Computed values

r2SCAN+rVV10 run on otherwise H-passivated Si(111) surface, reaction SiH3Cl(g) → SiH2Cl* + H* (dissociative adsorption) at two neighbouring top atoms (bare Si and bare Si), periodic surface cell, 1.15 nm² finished: new Si-Si bond length in the product = 2.34 Å, H-Si bond length of the newly formed bond in the product = 1.49 Å
r2SCAN+rVV10 run on otherwise H-covered 4H-SiC(11-20), reaction SiHCl(g) → SiHCl* (addition to dangling bonds; one Si atom bonds to the bare site) at a bare Si atom, a neighbouring C bears H, 1.07 nm² cell finished: new Si-Si bond length in the product = 2.37 Å
r2SCAN+rVV10 run on H-terminated Si(001)-(2×1) apart from the reaction site, with one P atom in the nearest equivalent top-layer site not bonded to the reaction site, reaction SiH2Cl2(g) → SiH2Cl* + Cl* (dissociative adsorption) at the two atoms of one dimer (bare Si and bare Si), no H on P, 2.36 nm² surface cell finished: new Si-Si bond length in the product = 2.33 Å, Cl-Si bond length of the newly formed bond in the product = 2.08 Å
r2SCAN+rVV10 run on clean Si0.5Ge0.5(001)-2×1, strained to the lattice of Si (−2.0%), reaction SiH2Cl2(g) → SiHCl2* + H* (dissociative adsorption) at the two atoms of one dimer (bare Si and bare Si), 2.36 nm² cell (remark: one random arrangement of the alloy) finished: new Si-Si bond length in the product = 2.32 Å, H-Si bond length of the newly formed bond in the product = 1.49 Å